DFT results

Task: estimate the LDA result for aluminum nitride (-2.4% (0001) biaxial strain).
Answer: computed VBM–CBM gap 4.8 eV
As measured, unstrained AlN (wurtzite, P63mc) has a band gap of 6.2 eV (298 K).

Q: What does optB88-vdW give for titanium diselenide (#164) (at the lattice parameters of SnSe2) (remark: without LO-TO splitting)?
A: The maximum zone-center phonon frequency (no LO-TO splitting) is 201 cm^-1.